Q: What does RPBE + Boltzmann transport with electron-phonon scattering give for BaGe (Cmcm) (axes c < a < b) (remark: the same calculation in r2SCAN missed its lab check)?
A: The electron-phonon resistivity at 295 K along [100] is 60.9 μΩ-cm, the electron-phonon resistivity at 295 K along [010] is 318 μΩ-cm, the ρph along the c axis at 295 K is 32.3 μΩ-cm, the electron-phonon resistivity ρe-ph at 295 K (inverse of the orientationally averaged conductivity) is 59.3 μΩ-cm and the EMFP at 295 K (ρλ product / phonon-limited resistivity) is 8.29 nm.

Q: What does RPBE//rev-vdW-DF2 give for SiClI* ⟶ SiI* + Cl* at the Si-terminated (011) facet of PtSi (lattice constants b < a < c) (remark: not checked against measurements)?
A: The reaction energy at infinite separation of the adsorbed species is -0.59 eV.

Q: What does ωB97M-V//r²SCAN+rVV10 give for ethanol adsorbed on AlN(0001), with NH2 on three in four of the top Al atoms and NH3 on the rest (1.00 nm² cell) (remark: not checked against measurements; the polar slab has an unscreened field)?
A: The non-dissociative adsorption energy (negative if bound) is -0.46 eV.

Task: estimate the DD-r²SCAN result for Cd_Hf in monoclinic HfO2 (P21/c, monoclinic) (μ_tot(q = -1) = 1 μB, μ_tot(q = -2) = 0 μB) (remark: one charge is never the lowest (negative U)).
Answer: double acceptor level (−/2−) above Ev 1.56 eV and double acceptor level (−/2−) below Ec 5.02 eV